Q: What does PBEsol give for Al incorporated on the Zn sublattice (site 1 of 3) in orthorhombic Mg₂Zn₅O₇ [Imm2, no. 44] (1 of 10 replaced) (remark: doubtful)?
A: The substitutional energy is -2.67 eV.

Task: estimate the HSE06 result for Rh substituting for Ir (next to 6 Al, 4 Ir, 2 Ru and 2 Ti) in Ti2Ru3Ir3Al4 [Imm2] (1 in 6).
Answer: substitutional energy -0.18 eV

Q: What does MS1 give for Na incorporated on the Ta sublattice in M-type gadolinium orthotantalate [C2/c, no. 15] (1 of 4 replaced) (remark: doubtful: it includes the strain energy of another functional's geometry)?
A: The substitutional energy is 12.23 eV.

Task: estimate the HSE06 result for Pb substituting for Sr in Sr2CuO3 [Immm] (1 in 10) (remark: doubtful: it includes the strain energy of another functional's geometry).
Answer: substitutional energy 4.11 eV

Q: What does r2SCAN give for Al incorporated on the In sublattice in rhombohedral Ti₂InN [R3̄m, no. 166] (1 of 7 replaced)?
A: The substitutional energy is -0.14 eV.

Task: estimate the r2SCAN+rVV10 result for Sc incorporated on the Co sublattice in tetragonal Co₂ZrSi₂ [I4/mmm, no. 139] (1 of 10 replaced).
Answer: substitutional energy 1.98 eV

Task: estimate the HSE06 result for vanadium incorporated on the Ti sublattice in tetragonal TiNi₂ZnAl₄ [I4/mmm, no. 139] (1 of 4 replaced) (remark: doubtful: it includes the strain energy of another functional's geometry).
Answer: substitutional energy 0.39 eV

Q: What does HSE06 give for Ga incorporated on the Nb sublattice in monoclinic indium orthoniobate [P2/c, no. 13] (1 of 4 replaced)?
A: The substitutional energy is 8.11 eV.

Task: estimate the WC result for Rb substituting for Cs (site 1 of 2) in Cs3RhF6 [R-3] (1 in 9) (remark: doubtful: it includes the strain energy of another functional's geometry).
Answer: substitutional energy -0.10 eV

Q: What does SevenNet-0 (machine-learned potential) give for Br incorporated on the Cl sublattice (2-fold site) in triclinic H₈CdCuO₄Cl₄ [P1̄, no. 2] (1 of 12 replaced)?
A: The substitutional energy is 0.30 eV.

Q: What does r2SCAN+rVV10 give for Pd substituting for Rh in ZrRh3B [Pm-3m] (1 in 24)?
A: The substitutional energy is 0.96 eV.

Q: What does PBEsol give for S substituting for Se (site 2 of 4) in KAsSe2 [Cc] (1 in 16)?
A: The substitutional energy is -0.13 eV.

Task: estimate the r2SCAN result for Au incorporated on the Hg sublattice in orthorhombic TlHgAsS₃ [Cmce, no. 64] (1 of 4 replaced) (remark: doubtful).
Answer: substitutional energy 1.02 eV

Task: estimate the r2SCAN+SOC result for Ru incorporated on the Hf sublattice in orthorhombic HfWSi [Pnma, no. 62] (1 of 8 replaced) (remark: doubtful: it includes the strain energy of another functional's geometry).
Answer: substitutional energy 2.41 eV

Q: What does PET-OMat-S (machine-learned potential) give for Se incorporated on the Ge sublattice in monoclinic Ge₂N₂O [Cm, no. 8] (1 of 12 replaced)?
A: The substitutional energy is 4.47 eV.

Q: What does optPBE-vdW give for Pd substituting for Ge in A15 V3Ge [Pm-3n] (1 in 8) (remark: doubtful: it includes the strain energy of another functional's geometry)?
A: The substitutional energy is 0.65 eV.

Task: estimate the PBEsol result for Ba incorporated on the La sublattice (next to 1 Bi, 3 Sb and 2 Te) in triclinic La₆BiSb₃Te₂ [P1̄, no. 2] (1 of 18 replaced).
Answer: substitutional energy 0.34 eV

Task: estimate the HSE06 result for Bi incorporated on the Sb sublattice (6-fold site) in kagome metal potassium vanadium antimonide (1 of 15 replaced).
Answer: substitutional energy 0.75 eV

Task: estimate the PET-OMat-S (machine-learned potential) result for As incorporated on the Bi sublattice in rhombohedral Pd₃Bi₃Sb [R3̄, no. 148] (1 of 12 replaced).
Answer: substitutional energy 0.23 eV

Q: What does HSE06 give for Ta incorporated on the Hf sublattice in cubic Hf₃Zn₃N [Fd3̄m, no. 227] (1 of 12 replaced) (remark: doubtful: it includes the strain energy of another functional's geometry)?
A: The substitutional energy is 0.49 eV.

Q: What does r2SCAN-L give for Y substituting for Hf in HfZr2Ru3 [P4/mmm] (1 in 4) (remark: doubtful: it includes the strain energy of another functional's geometry)?
A: The substitutional energy is 0.92 eV.

Task: estimate the PBEsol result for Sn incorporated on the Zn sublattice in stannite-type Cu₂ZnSiTe₄ (1 of 4 replaced).
Answer: substitutional energy 1.36 eV

Task: estimate the PBEsol result for Pd incorporated on the Au sublattice in orthorhombic Ba₂AuSn₃ [Fmmm, no. 69] (1 of 4 replaced).
Answer: substitutional energy -0.08 eV

Q: What does SG4 give for Pd incorporated on the Au sublattice in delta-AuSn [P6₃/mmc, no. 194] (1 of 16 replaced) (remark: doubtful: it includes the strain energy of another functional's geometry)?
A: The substitutional energy is -0.73 eV.